Simulation summary

Compound & System & Theory & IP [eV] \\
\hline
GeSe & sheet & DFT (LDA) & 4.38 \\